We ran DFT-HSE06 on interstitial C next to interstitial O in 4H-SiC in P63mc (in its lowest form at each charge) (remark: not checked against measurements) and found that its lowest eigenvalue of the elastic dipole tensor in charge state +1, with the Fermi level at the VBM (positive for lattice expansion) is 10.6 eV, its intermediate principal value of the force dipole tensor (elastic dipole, positive for dilation of the crystal) in the +1 charge state, E_F at the valence band top is 16.4 eV and its largest principal value of the elastic dipole tensor in charge state +1 with the Fermi level at the VBM (positive for lattice expansion) is 52.4 eV. When Si on Hf's site next to interstitial H in HfO2 in Pca21 (in its lowest form at each charge) is calculated with DFT-HSE06 (remark: not checked against measurements), the lowest eigenvalue of the elastic dipole tensor in charge state -1, with the Fermi level at the VBM (positive for lattice expansion) is 8.6 eV, the intermediate principal value of the force dipole tensor (elastic dipole, positive for dilation of the crystal) in the -1 charge state, E_F at the valence band top is 9.5 eV and the largest principal value of the elastic dipole tensor in charge state -1 with the Fermi level at the VBM (positive for lattice expansion) is 13.8 eV.